Calculated properties

## amorphous SiO2 with 4.1 OH/nm², reaction O-Si(nPr)Cl2* + H2O → O-Si(nPr)Cl(OH)* + HCl (co-reactant's ligand exchange; following O-H* + Si(nPr)Cl3 → O-Si(nPr)Cl2* + HCl; the grafted Si is bonded to one O of the surface), 1.45 nm² slab cell
transition-state theory on ωB97M-V//r²SCAN+rVV10 with a CCSD(T) cluster correction results
remark: r2SCAN+rVV10 missed its lab check on barriers; a lower path may exist; one patch of a glass that a learned potential made
log10 of the rate coefficient in s⁻¹ for crossing the barrier out of the adsorbed state at 300 °C: 3.7
log10 of the rate coefficient in s⁻¹ for crossing the barrier out of the adsorbed state at 400 °C: 4.9

## otherwise Cl-covered Si(001)-(2×1) with SB steps (rebonded), reaction Br* + H* → HBr(g) (recombinative desorption) at two neighbouring rebonded atoms at a step's foot (Si-Br and Ge-H), 4.73 nm² slab cell
transition-state theory on HSE06-D3(BJ)//r²SCAN+rVV10 with a ωB97M-V cluster correction results
remark: r2SCAN+rVV10 missed its lab check on barriers; the products lie above the transition state; the saddle may be that of another motion
log k (base 10, s⁻¹), 400 °C: -4.0
log k (base 10, s⁻¹), 600 °C: 0.1
log k (base 10, s⁻¹), 800 °C: 2.7
log k (base 10, s⁻¹), 1000 °C: 4.5

## otherwise adsorbate-free Si(001)-2×1 at −1.5% in-plane strain, reaction SiH2Cl* → SiH2* + Cl* (decomposition of an adsorbed fragment; the group's Cl moves to a surface Si atom that is three or more bonds from its site, and its Si atom bonds to a surface Si atom that is two bonds from its site) at the two atoms of one dimer (Si-SiH2Cl and Si-Cl), 2.29 nm² slab cell
transition-state theory on rev-vdW-DF2//r²SCAN+rVV10 results
remark: r2SCAN+rVV10 missed its lab check on barriers; a state with two lone dangling bonds may have a lower, spin-polarized form
log k (base 10, s⁻¹), 400 °C: 8.0
log k (base 10, s⁻¹), 600 °C: 8.8
log k (base 10, s⁻¹), 800 °C: 9.4
log k (base 10, s⁻¹), 1000 °C: 9.8